[GGA-PBEsol] SnSi3GeO9 in C2: static k value = 16.2
[GGA-PBEsol] Ba3Sc4O9 in R-3m: average electronic part of the relative permittivity = 4.768, direction-averaged n(0) = 2.183, signed birefringence (nε − nω) = 0.069
[r2SCAN+D3(BJ)] GeS2 in P63mc, on the lattice of TiS2: calculated bandgap energy = 0.78 eV; vs experiment: unstrained GeS2 (amorphous): optical gap 3.07 eV
[SOGGA] Ca2FeN2 in C2/m (remark: not the ground state): magnetic moment = 0.39 μB per atom
[DSH+SOC] PN2F5 in Immm: calculated bandgap energy = 14.30 eV
[r²SCAN] MgSc2HfN4 in P2/m, +1% uniaxial strain along [100]: E_strain = 1.388 meV per atom, uniaxial stress (+ tensile, − compressive) = 3.921 GPa
[LDA] In3Ga4Sb7 in R3m (remark: doubtful: it includes the strain energy of another functional's geometry): formation energy from the elements = -0.08 eV per atom
[optB88-vdW] Nb2MoW in Imm2: calculated bandgap energy = 0.00 eV